{"formula": "AlAsSeZn", "sg": "#160", "xc": "PET-OMAD-S (machine-learned potential)", "formation enthalpy [eV/atom]": -0.6}
{"formula": "WSSe", "sg": "C2/m", "xc": "rVV10", "cell volume per atom [A^3/atom]": 20}
{"formula": "In2Sb2Te3SSe2", "sg": "Pm", "xc": "HSE06+D3(BJ)", "formation enthalpy [eV/atom]": -0.2}
{"formula": "MoN5Ta2W2", "sg": "#156", "case": "under uniaxial strain of +1.6% in the [0001] direction", "xc": "PBEsol", "calculated energy band gap [eV]": 0.0}
{"formula": "CuMg3Rh2", "sg": "#123", "xc": "vdW-DF2", "C33 [GPa]": 133.9, "C44 [GPa]": 45.27, "ν_VRH": 0.291, "polycrystalline longitudinal sound velocity [km/s]": 4.868, "polycrystalline transverse sound velocity [km/s]": 2.643, "Debye temperature from elastic constants [K]": 347.4}
{"formula": "PRbS2", "sg": "#9", "xc": "r2SCAN", "cell volume per atom [A^3/atom]": 31}
{"formula": "CuGeZr", "sg": "#189", "xc": "MACE-MPA-0 (machine-learned potential)", "lowest optical-branch frequency at the BZ center (negative for an imaginary mode) [cm⁻¹]": 92.38}
{"formula": "As8B2C8Hg", "sg": "#164", "xc": "rev-vdW-DF2", "remark": "without LO-TO splitting", "highest phonon wavenumber at q = 0 (without LO–TO splitting) [cm⁻¹]": 1253}
{"formula": "Pd5Ru", "sg": "#189", "xc": "PBEsol", "remark": "without LO-TO splitting", "highest phonon wavenumber at q = 0 (without LO–TO splitting) [cm⁻¹]": 230}
{"formula": "CuMo2Ru", "sg": "#225", "xc": "r2SCAN+rVV10", "formation enthalpy [eV/atom]": 0.5}
{"formula": "ordered TaSe0.75S1.25", "sg": "#156", "case": "with the lattice vectors of Pd4Se3S5", "xc": "HSE06+D3(BJ)", "DOS near EF (about ±0.4 eV) [states/eV per atom]": 0.428}
{"formula": "N6TaTi2Zr3", "sg": "#164", "xc": "PBEsol", "C33 [GPa]": 462.4, "C44 [GPa]": 208.4, "ν_VRH": 0.255, "polycrystalline longitudinal sound velocity [km/s]": 7.902, "polycrystalline transverse sound velocity [km/s]": 4.531, "Debye temperature from elastic constants [K]": 679.4}